crystal	symmetry	system	method	remark	result
α-Al2O3	#167	point defect Br_O, total magnetic moment 0 μB for q = +1 and 1 μB for q = 0	r²SCAN	one charge is never the lowest (negative U); one charge would lose its carrier to a band; from an extrapolated curve; such values missed their lab check	structural relaxation energy of the q = 0 state from the atomic positions of the q = +1 state 2.43 eV
gas-phase reaction CH2 → CH + H	-	-	a collision-limit estimate on PBE0-D3(BJ)	not checked against measurements	upper-limit estimate of log10(k∞ / s⁻¹) at T = 200 °C -32.6; upper-limit estimate of log10(k∞ / s⁻¹) at T = 300 °C -24.1; upper-limit estimate of log10(k∞ / s⁻¹) at T = 400 °C -18.1
PtAl2	#225	Cl hopping between interstitial positions, Cl2 atmosphere at 1 bar, treated as a dilute solid solution with no compound precipitation	RPBE + harmonic transition-state theory on rescaled r2SCAN geometries and vibrations	not checked against measurements; a lower, broken-up form of the interstitial isn't counted; an unconverged hop may be higher; the barrier differs much at the rougher settings that chose the path	log₁₀[Φ/(atoms m⁻¹ s⁻¹)] at 100 °C -19.4; log₁₀[Φ/(atoms m⁻¹ s⁻¹)] at 400 °C -2.6; log₁₀[Φ/(atoms m⁻¹ s⁻¹)] at 800 °C 5.2
Nb	#229	free-standing 0.99 nm diameter [111] nanowire, 12 atoms per period	RPBE on rescaled r2SCAN geometries	not checked against measurements; the relaxation wasn't fully converged	per-atom excess energy E_exc vs. bulk (0 K) 0.962 eV/atom; excess energy per unit nominal surface area at 0 K 2.05 J m-2
CHCHC* → CCHC* + H* on Ni(111)	-	-	rev-vdW-DF2	-	TS C···H distance (bond cleavage) 1.79 Å; TS imaginary mode frequency with a frozen slab (absolute value) 730 cm^-1; total net Bader charge of the adsorbed species in the TS geometry -0.80 e; ZPE correction to the forward barrier -0.13 eV
amorphous In-Ga-Zn oxide (In:Ga:Zn = 2:1:2)	-	O atom (bonded to 1 In and 2 Ga; 3.10 Å from the defect) at interstitial H (charge -1; as H on metal; nearest metals Ga at 1.7 Å, In at 1.9 Å, In at 3.0 Å, Ga at 3.0 Å and In at 3.2 Å)	r²SCAN	such values missed their lab check; a learned potential made the glass; usually not the lowest form at this charge	¹⁷O quadrupolar coupling constant C_Q 4.79 MHz; EFG asymmetry parameter η 0.62
gaseous SeO2F	-	name: fluorodioxoselenium	ωB97M-V without VV10//ωB97X-D3(BJ)	-	dipole moment μ 1.93 D
doubly H-occupied O vacancy in amorphous indium gallium zinc oxide (In:Ga:Zn = 10:1:1)	-	site-averaged value	DD-PBE0	a learned potential made the glass; not checked against measurements; in r2SCAN it would probably ionise first at some sites; a larger cell would probably lower r2SCAN's barrier at most sites	lowest single-step barrier from two metal-bound H atoms to one metal-bound H and a hydroxyl in charge state 0 1.48 eV
aqueous conversion of [ZrF2(H2O)6]²⁺ (dodecahedral, singlet) to [ZrF2(H2O)5]²⁺ (capped trigonal prismatic, singlet)	-	balancing H2O in the liquid state	r2SCAN-D4/SMD//B3LYP-D4 with no outer waters	not checked against measurements	standard free energy change ΔG° at 25 °C 5.2 kJ/mol
amorphous InGaZnO4	-	In atom (with a share of the trapped electrons; neighbours O at 2.12, 2.13, 2.21 and 2.27 Å; nearest metal In at 2.83 Å; 1.78 Å from the defect) at an O vacancy holding one H (charge -1; as H on metal; the missing O was bonded to 3 In and 1 Ga; nearest metals In at 1.6 Å, In at 1.8 Å, In at 2.2 Å, Zn at 3.5 Å and Ga at 3.6 Å)	r²SCAN	not checked against measurements; a learned potential made the glass; metals trap two of the electrons, and in HSE06 such forms are almost never as stable as charge +1; without the cell's charged background, about 0.2 eV higher per unit of positive charge; with the core hole its sign may differ	initial-state In 1s core-level shift (CLS) from the mean In binding energy in the defect-free film 0.43 eV; initial-state indium 1s core-electron binding energy minus that of the same atom without the defect 0.34 eV
amorphous In2O3	-	In atom (bonded to 4 O; to 5 O without the defect; 2.64 Å from the defect) at an O vacancy (charge +2; the missing O was bonded to 3 In; nearest metals In at 2.2 Å, In at 2.6 Å, In at 2.7 Å, In at 3.4 Å and In at 3.7 Å)	r²SCAN	such values missed their lab check, which had only other elements; a learned potential made the glass; includes a lasting rearrangement of the glass	¹¹⁵In nuclear quadrupole coupling constant (C_Q) 329 MHz; EFG asymmetry parameter η 0.39
amorphous InZnO_x (In/Zn = 1/5)	-	O atom (bonded to 1 In and 3 Zn; 3.64 Å from the defect) at an O vacancy (charge +2; the missing O was bonded to 3 In; nearest metals In at 2.1 Å, In at 2.3 Å, In at 2.9 Å, Zn at 2.9 Å and Zn at 3.1 Å)	LAK on r2SCAN geometries	such values missed their lab check; a learned potential made the glass; includes a lasting rearrangement of the glass	¹⁷O quadrupolar coupling constant C_Q -1.68 MHz
wurtzite ZnO with Na on 4.17% of the cation sites and Y on 4.17% of the cation sites	-	stress-free, one quasi-random Zn44Na2Y2O48 cell, single domain	r2SCAN+rVV10	this method missed its lab check	33 component of the piezoelectric strain tensor d 19.1 pm/V; 31 component of the piezoelectric strain tensor d -8.8 pm/V; 15 component of the piezoelectric strain tensor d -14.7 pm/V; effective d33,f of a film clamped by its substrate, along c 8.38 pm/V
amorphous SiO2	-	one HCl molecule, at one cell's lowest site, centred 3.11 Å from the nearest atom of the undisturbed glass, closest contact H to O 1.85 Å, at rest	r2SCAN+rVV10	a learned potential made the glass	QTAIM charge of the molecule -0.01 e; intramolecular bond distance 1.294 Å; largest shift in position of a host atom 0.09 Å; strain energy stored in the glass 0.03 eV
anatase TiO2	I41/amd	interstitial Mg, with the pure elements as reservoirs	HSE	a lower state may be missing; not checked against measurements	formation energy with the Fermi level at midgap -4.94 eV; energetically most favorable charge state, Fermi level halfway between VBM and CBM 2 e; formation energy at the VBM for charge state +2 -8.62 eV
bare TiN(100)	-	reaction [C6H13S]* + MoO2Cl2 → Cl* + [C6H13S]MoO2Cl at a full inhibitor layer of hexanethiol (bound by HexSH → C6H13S* + ½ H2; 5.6 per nm²), 1.78 nm² cell	r2SCAN+rVV10	not checked against measurements; from a constrained structure, not a true saddle; the top may be a constrained point on the way into the layer	energy of the transition state with respect to the separated reactants 1.53 eV